Calculated properties

Calculations on a surface Si atom (bonded to 3 Si, and to S of the adsorbate; 0.2 Å above the adsorbate-free surface's top heavy atom) beside reacted H2S (split into SH (on Si) and H (on Si)) on adsorbate-free Si(111) (2×2) surface with adatoms and rest atoms (coverage 0.65 per nm²) with HSE06 ΔSCF on r²SCAN+rVV10 geometries (remark: its lab check passed, but had no case like this; the real surface's full reconstruction is left out; other products may be lower) yield a Si 2p3/2 core-level binding energy (CLBE, from the surface's pre-adsorption vacuum level, aligned to one measured peak) of 104.90 eV and a Si 2p3/2 core-level shift with respect to the substrate line of 0.80 eV. With HSE06 ΔSCF on r²SCAN+rVV10 geometries, we obtain for a Si atom (in Cl3Si; bonded to 3 Cl, and to O of the surface) of reacted SiCl4 (split into Cl3Si (on Hf and O) and Cl (on Hf)) on bare monoclinic HfO2(001) (coverage 0.95 per nm²) (remark: its lab check passed, but had no case like this; the surface is metastable, as it has a lower form; includes a rearrangement of the slab; other products may be lower) a Si 2p3/2 core-level binding energy (CLBE, from the surface's pre-adsorption vacuum level, aligned to one measured peak) of 109.21 eV.